First-principles data

Calculations on a two-dimensional (2D) nanosheet of Mo1 Se2 (on the lattice of MoS2) with HSE06@PBE yield a calculated smallest direct gap of 2.482 eV.